| Compound | Symmetry | Case | Theory | Remark | Result |
|---|---|---|---|---|---|
| alpha-quartz silicon dioxide | P3221 | Ir dopant on a Si site, charge +2, spin 1/2, about C2 symmetry, nucleus: O with 2 Si at 1.59 to 1.64 Å, 3.36 Å from the atom with the most spin, mean of 2 alike | r2SCAN on HSE06 geometries | in a test radical the isotropic part was over 25% off the all-electron value | isotropic ¹⁷O hyperfine coupling a -0.98 MHz; axial ¹⁷O hyperfine coupling b (A∥ = a + 2b) -1.72 MHz |
| monoclinic hafnium dioxide | - | Mn dopant on a Hf site, charge 0, spin 3/2, about C1 symmetry, nucleus: O with 1 Mn at 1.84 Å and 2 Hf at 2.09 to 2.15 Å, 1.84 Å from the atom with the most spin | DD-PBE0 on HSE06 geometries | - | isotropic ¹⁷O hyperfine coupling a 1.05 MHz; axial ¹⁷O hyperfine coupling b (A∥ = a + 2b) 4.94 MHz; quadrupole coupling eQVzz/h of ¹⁷O -5.02 MHz; net spin on the atom (in its Voronoi cell) 0.018 electrons |
| α-aluminium oxide | R-3c | As dopant on an O site, charge 0, spin 1/2, about C2 symmetry, nucleus: O with 4 Al at 1.86 to 2.05 Å, 2.74 Å from the atom with the most spin, mean of 2 alike | DD-PBE0 on HSE06 geometries | - | isotropic ¹⁷O hyperfine coupling a -12.6 MHz; axial ¹⁷O hyperfine coupling b (A∥ = a + 2b) -4.35 MHz; quadrupole coupling eQVzz/h of ¹⁷O 3.54 MHz; net spin on the atom (in its Voronoi cell) 0.029 electrons |